First-principles data

According to DFT (r2SCAN), NbAg (Cmme, No. 67) has a D_calc of 9.48 g/cm3, an E_coh per atom of 4.55 eV per atom and a total DOS at the Fermi energy of 0.59 per eV per atom.
At the DFT (r2SCAN) level, KMg₂(BF₄)F₄ (C2/m, No. 12) shows a D_calc of 2.28 g/cm3 and an E_coh per atom of 4.92 eV per atom.
According to DFT (r2SCAN), Li₃In₃Ga₂Nb₄O₈ (P3̄, No. 147) has a D_calc of 6.32 g/cm3, an energy relative to the most stable decomposition products of 31 meV atom⁻¹, an E_coh per atom of 5.26 eV per atom and a total DOS at the Fermi energy of 0.08 per eV per atom.
At the DFT (r2SCAN) level, Bi₇As₉O₂₄ (P1, No. 1) shows a D_calc of 6.62 g/cm3, an energy relative to the most stable decomposition products of 6 meV atom⁻¹ and an E_coh per atom of 4.08 eV per atom.
At the r2SCAN+rVV10 level, PbLaS (Pmmn) shows a D_calc of 7.52 g/cm3, an energy relative to the most stable decomposition products of 60 meV atom⁻¹, an E_coh per atom of 5.07 eV per atom and a total DOS at the Fermi energy of 0.23 per eV per atom.
At the DFT (r2SCAN) level, Tl₄Ru₄O₁₃ (Pmma, No. 51) shows a D_calc of 8.82 g/cm3, an energy relative to the most stable decomposition products of -7 meV atom⁻¹, an E_coh per atom of 4.42 eV per atom and a total DOS at the Fermi energy of 0.21 per eV per atom.
At the r2SCAN+rVV10 level, Pb₃Se₂S (Pnma, No. 62) shows a D_calc of 8.02 g/cm3, an energy relative to the most stable decomposition products of 4 meV atom⁻¹ and an E_coh per atom of 3.63 eV per atom.
At the DFT (r2SCAN) level, HoWO₄Br (P1̄, No. 2) shows a D_calc of 6.62 g/cm3 and an energy relative to the most stable decomposition products of -14 meV atom⁻¹.
At the DFT (r2SCAN) level, ScPt₄Zn₃ (P4/mmm, No. 123) shows a D_calc of 14.25 g/cm3, an energy relative to the most stable decomposition products of 64 meV atom⁻¹, an E_coh per atom of 4.69 eV per atom and a total DOS at the Fermi energy of 0.29 per eV per atom.
At the DFT (r2SCAN) level, Mn₂FeGe (F4̄3m, No. 216) shows a D_calc of 7.68 g/cm3, an energy relative to the most stable decomposition products of 88 meV atom⁻¹, an E_coh per atom of 3.80 eV per atom and a total DOS at the Fermi energy of 0.59 per eV per atom.
At the r2SCAN+rVV10 level, NaZn₄Ga (P6̄m2, No. 187) shows a D_calc of 5.78 g/cm3, an energy relative to the most stable decomposition products of 84 meV atom⁻¹, an E_coh per atom of 1.85 eV per atom and a total DOS at the Fermi energy of 0.30 per eV per atom.
At the DFT (r2SCAN) level, ScAu2In (P2/m) shows a D_calc of 11.60 g/cm3, an E_coh per atom of 3.94 eV per atom and a total DOS at the Fermi energy of 0.356 per eV per atom.
At the DFT (r2SCAN) level, Hg₃Nb₁₃N₁₂ (P6̄m2, No. 187) shows a D_calc of 9.44 g/cm3, an energy relative to the most stable decomposition products of 234 meV atom⁻¹, an E_coh per atom of 6.00 eV per atom and a total DOS at the Fermi energy of 0.41 per eV per atom.
According to DFT (r2SCAN), Zr₃₅Te (P6̄m2, No. 187) has a D_calc of 6.55 g/cm3, an energy relative to the most stable decomposition products of 44 meV atom⁻¹, an E_coh per atom of 5.62 eV per atom and a total DOS at the Fermi energy of 0.83 per eV per atom.
At the r2SCAN+rVV10 level, In₄ZrSe₆ (P3̄m1, No. 164) shows a D_calc of 5.45 g/cm3, an energy relative to the most stable decomposition products of 13 meV atom⁻¹ and an E_coh per atom of 3.87 eV per atom.
At the r2SCAN+rVV10 level, SiTeS (I2₁2₁2₁, No. 24) shows a D_calc of 3.74 g/cm3, an energy relative to the most stable decomposition products of 46 meV atom⁻¹ and an E_coh per atom of 3.84 eV per atom.
At the vdW-DF-cx level, BaPb3O4 (P-62c) shows a D_calc of 8.44 g/cm3 and an energy relative to the most stable decomposition products of -3 meV atom⁻¹.
At the DFT (r2SCAN) level, Hg3Pb (Cmcm) shows a D_calc of 11.46 g/cm3, an E_coh per atom of 1.04 eV per atom and a total DOS at the Fermi energy of 0.282 per eV per atom.
At the DFT (r2SCAN) level, InGaTe₃ (Cm, No. 8) shows a D_calc of 5.43 g/cm3, an energy relative to the most stable decomposition products of 14 meV atom⁻¹ and an E_coh per atom of 2.83 eV per atom.
According to r2SCAN+rVV10, K₂AgCu₂SeS₂ (Cmcm, No. 63) has a D_calc of 3.75 g/cm3, an energy relative to the most stable decomposition products of 103 meV atom⁻¹, an E_coh per atom of 3.40 eV per atom and a total DOS at the Fermi energy of 0.24 per eV per atom.
At the r2SCAN+rVV10 level, Na2Ba2Te3 (I213) shows a D_calc of 4.51 g/cm3 and an E_coh per atom of 3.58 eV per atom.
According to DFT (r2SCAN), BiSc₄Ti₃NbO₁₆ (P1̄, No. 2) has a D_calc of 4.59 g/cm3, an energy relative to the most stable decomposition products of 52 meV atom⁻¹ and an E_coh per atom of 6.62 eV per atom.
At the DFT (r2SCAN) level, Zr₃Au₄Sn₄ (I4̄2m, No. 121) shows a D_calc of 9.54 g/cm3, an energy relative to the most stable decomposition products of -48 meV atom⁻¹ and an E_coh per atom of 4.46 eV per atom.
According to DFT (r2SCAN), Pt₇Ag₅B₂ (P31m, No. 157) has a D_calc of 15.35 g/cm3, an E_coh per atom of 4.90 eV per atom and a total DOS at the Fermi energy of 0.32 per eV per atom.
At the r2SCAN+rVV10 level, HfTi₃O₈ (P1̄, No. 2) shows a D_calc of 6.17 g/cm3, an energy relative to the most stable decomposition products of 40 meV atom⁻¹ and an E_coh per atom of 7.15 eV per atom.
At the DFT-PBEsol level, Zr₂PtC (Cmcm, No. 63) shows a D_calc of 10.35 g/cm3, an energy relative to the most stable decomposition products of 100 meV atom⁻¹ and a total DOS at the Fermi energy of 0.64 per eV per atom.
According to DFT (r2SCAN), Li₃SF (Pm3̄m, No. 221) has a D_calc of 2.11 g/cm3, an energy relative to the most stable decomposition products of 81 meV atom⁻¹ and an E_coh per atom of 3.81 eV per atom.
According to DFT (r2SCAN), Ag₂Te₃O₈ (P2₁2₁2₁, No. 19) has a D_calc of 6.24 g/cm3 and an E_coh per atom of 3.53 eV per atom.
According to DFT (r2SCAN), Ni₈IrAl₈Si₂ (R3m, No. 160) has a D_calc of 6.66 g/cm3, an energy relative to the most stable decomposition products of 31 meV atom⁻¹, an E_coh per atom of 4.98 eV per atom and a total DOS at the Fermi energy of 0.31 per eV per atom.
At the r2SCAN+rVV10 level, cobalt(II) sulfide (CoS) (F4̄3m, No. 216) shows a D_calc of 4.34 g/cm3, an energy relative to the most stable decomposition products of -6 meV atom⁻¹ and an E_coh per atom of 4.53 eV per atom. Experimentally, CoS (P63/mmc) has a cohesive energy of 4.1 eV per atom. Experimentally, CoS (phase not stated) has a density of 5.45 g/cm³ (described as amorphous powder).
At the DFT (r2SCAN) level, KNiIn₄ (Cmcm, No. 63) shows a D_calc of 6.40 g/cm3, an energy relative to the most stable decomposition products of 98 meV atom⁻¹, an E_coh per atom of 2.67 eV per atom and a total DOS at the Fermi energy of 0.42 per eV per atom.
At the DFT (r2SCAN) level, CeHf₇O₁₆ (P1, No. 1) shows a D_calc of 9.92 g/cm3, an energy relative to the most stable decomposition products of 44 meV atom⁻¹ and an E_coh per atom of 7.66 eV per atom.